Ca2Al2O5 (010)/tetragonal HfO2 (100) | r2SCAN+rVV10 | work of separation: 2.08 J/m² | shortest distance across: 1.75 Å | interface dipole: 0.381 eV
Fe (110)/RhTe (10-10) | r2SCAN+rVV10 | work of separation: 2.51 J/m² | shortest distance across: 2.55 Å | contact potential: 0.243 eV
Fm-3m YP(100) on F-43m SiGe(110) | r2SCAN+rVV10 (remark: this method failed a lab check: work of separation) | work of separation: 1.22 J/m²
FeAl6 (001)/AuSn4 (001) | r2SCAN+rVV10 | work of separation: 1.80 J/m² | shortest distance across: 2.56 Å | contact potential: 0.114 eV